Relaxed structures from a DFT study of one HF molecule on free-standing graphene with a divacancy whose 4 rim atoms are replaced by N

They can include metastable forms, forms that only their symmetry keeps from distorting, and reference structures, such as a clean host or a free molecule. Many lattices were held, and may come from another functional. Learned potentials proposed many of the starting structures, and made any amorphous part.

A sheet (66 C, 1 F, 1 H and 4 N atoms), relaxed in r2SCAN+rVV10:
72
Lattice="14.7365 0 0 -7.3683 12.7622 0 0 0 14" pbc="T T F"
N 1.866 0.426 5.829
N -0.57 1.836 5.834
C 1.866 1.749 5.864
C 0.579 2.494 5.859
C 3.078 2.498 5.947
C 12.988 2.48 5.95
C 0.621 3.917 5.937
C -4.354 12.49 5.941
C 4.286 0.38 5.977
C 6.756 0.358 6.025
C 4.304 1.791 5.972
C 6.774 1.774 6.025
C 10.51 2.443 6.047
C 5.545 2.49 6.005
C 8.014 2.47 6.043
C -1.817 3.906 5.975
C 3.078 3.912 5.976
C 5.54 3.899 6.018
C 8.004 3.889 6.043
C 10.475 3.878 6.029
C -0.604 4.626 5.962
C 1.847 4.623 5.971
C 4.305 4.611 6.008
C 6.773 4.599 6.04
C 9.238 4.59 6.042
C 11.684 4.606 6.015
C -3.07 6.031 6.026
C -0.618 6.049 5.992
C 1.839 6.035 5.999
C 4.298 6.027 6.028
C 0.606 6.749 6.003
C 3.07 6.738 6.024
C 10.438 6.738 6.045
C -1.852 6.756 6.016
C -1.87 8.178 6.028
C 0.596 8.168 6.022
C 3.064 8.155 6.043
C -3.106 8.891 6.042
C -0.635 8.878 6.025
C 1.829 8.868 6.04
C -3.142 10.325 6.027
C -0.645 10.298 6.026
C -4.382 11.041 6.022
C -1.881 11.012 6.015
C 0.596 10.993 6.04
C -1.857 12.423 6.01
C 0.615 12.41 6.04
C 9.228 0.345 6.056
C 11.723 0.283 6.135
C 11.751 1.729 6.051
C 9.251 1.756 6.056
C 6.763 6.017 6.056
C 9.221 6.012 6.052
C 5.528 6.729 6.055
C 7.987 6.717 6.069
C 5.521 8.14 6.081
C 7.972 8.14 6.095
C -4.317 8.163 6.055
C 6.746 8.846 6.115
C 4.291 8.852 6.071
C 9.184 8.864 6.086
C -5.623 10.292 6.104
C 1.825 10.278 6.056
C 4.29 10.267 6.101
C 3.065 10.976 6.086
C 3.086 12.388 6.087
C 6.789 10.268 6.186
N 7.932 10.935 6.198
C 5.503 11.009 6.194
N 5.502 12.336 6.258
H 14.195 0.188 7.295
F -0.204 0.396 8.171

A sheet (66 C, 1 F, 1 H and 4 N atoms), relaxed in r2SCAN+rVV10:
72
Lattice="14.7365 0 0 -7.3683 12.7622 0 0 0 14" pbc="T T F"
N 1.861 0.426 5.833
N -0.574 1.835 5.844
C 1.862 1.749 5.868
C 0.575 2.494 5.865
C 0.617 3.917 5.942
C -4.358 12.49 5.946
C 4.282 0.38 5.982
C 6.752 0.358 6.032
C 4.3 1.791 5.976
C 6.77 1.775 6.031
C 3.074 2.498 5.951
C 5.54 2.49 6.009
C 8.01 2.47 6.05
C 12.984 2.48 5.961
C -1.821 3.906 5.983
C 3.073 3.912 5.98
C 5.535 3.899 6.023
C 10.47 3.878 6.038
C -0.608 4.627 5.968
C 1.843 4.624 5.975
C 4.3 4.611 6.013
C 6.769 4.599 6.046
C 9.234 4.59 6.05
C 11.68 4.606 6.023
C -3.075 6.032 6.032
C -0.623 6.05 5.998
C 1.835 6.035 6.004
C 4.294 6.028 6.034
C 0.601 6.75 6.008
C 3.065 6.738 6.03
C -1.856 6.756 6.022
C -1.874 8.178 6.034
C 0.591 8.168 6.028
C -3.111 8.891 6.049
C -0.64 8.879 6.031
C 1.825 8.868 6.047
C -3.147 10.326 6.033
C -0.65 10.298 6.033
C -4.386 11.041 6.029
C -1.886 11.012 6.021
C 0.591 10.993 6.047
C -1.861 12.423 6.015
C 0.611 12.41 6.048
C 9.224 0.345 6.066
C 11.747 1.73 6.063
C 9.246 1.757 6.066
C 10.506 2.444 6.057
C 8 3.889 6.05
C 6.759 6.017 6.064
C 9.216 6.012 6.06
C 5.524 6.73 6.063
C 7.982 6.718 6.078
C 10.434 6.738 6.053
C 5.516 8.141 6.091
C 7.968 8.14 6.105
C -4.321 8.164 6.063
C 3.059 8.155 6.051
C 6.741 8.846 6.126
C 4.286 8.853 6.082
C 9.179 8.864 6.096
C -5.627 10.292 6.114
C 1.82 10.278 6.065
C 4.286 10.268 6.115
C 3.061 10.977 6.098
C 3.082 12.388 6.1
C 11.719 0.283 6.15
C 6.784 10.268 6.2
N 7.927 10.935 6.211
C 5.498 11.009 6.209
N 5.499 12.336 6.275
H 14.219 0.173 7.299
F -0.157 0.374 8.167

A sheet (66 C, 1 F, 1 H and 4 N atoms), relaxed in r2SCAN+rVV10:
72
Lattice="14.7365 0 0 -7.3683 12.7622 0 0 0 14" pbc="T T F"
F 6.925 12.743 5.824
H 14.304 0.386 6.697
N -0.562 1.829 7.736
N 1.866 0.425 7.796
C 1.872 1.748 7.809
C 0.587 2.492 7.802
C 4.285 0.377 7.914
C 11.748 1.721 7.949
C 4.306 1.788 7.906
C 3.082 2.497 7.885
C 5.546 2.487 7.934
C 12.986 2.469 7.863
C -1.815 3.896 7.914
C 0.623 3.913 7.898
C 3.08 3.91 7.921
C 5.541 3.897 7.948
C 10.474 3.873 7.947
C -0.603 4.619 7.915
C 1.849 4.62 7.93
C 4.306 4.609 7.949
C 11.685 4.598 7.947
C -0.618 6.043 7.948
C -1.858 12.419 7.948
C -4.355 12.485 7.894
C 9.223 0.34 7.989
C 6.754 0.354 7.958
C 6.774 1.771 7.951
C 9.249 1.752 7.974
C 10.509 2.438 7.955
C 8.014 2.466 7.962
C 8.004 3.886 7.962
C 6.774 4.597 7.965
C 9.238 4.586 7.962
C -3.07 6.024 7.964
C 1.84 6.031 7.961
C 4.299 6.026 7.977
C 6.763 6.015 7.988
C 9.22 6.008 7.98
C -1.852 6.75 7.965
C 0.605 6.744 7.965
C 3.07 6.735 7.982
C 5.529 6.729 7.998
C 7.986 6.716 8.002
C 10.438 6.732 7.98
C 5.521 8.141 8.03
C 7.971 8.139 8.034
C -4.317 8.158 7.995
C -1.871 8.172 7.979
C 0.594 8.162 7.983
C 3.063 8.152 8.007
C -3.107 8.885 7.989
C -0.637 8.873 7.98
C 1.828 8.863 8.003
C 4.29 8.851 8.035
C 9.184 8.86 8.028
C -3.143 10.321 7.976
C -0.647 10.292 7.977
C 1.822 10.273 8.013
C -4.383 11.036 7.979
C -1.883 11.007 7.961
C 0.593 10.988 7.989
C 3.062 10.972 8.043
C 0.612 12.405 7.979
C 3.079 12.382 8.028
C 11.716 0.274 8.052
C 6.746 8.848 8.059
C -5.623 10.288 8.063
C 4.289 10.266 8.068
C 6.789 10.272 8.142
C 5.5 11.014 8.145
N 7.935 10.933 8.176
N 5.496 12.338 8.169
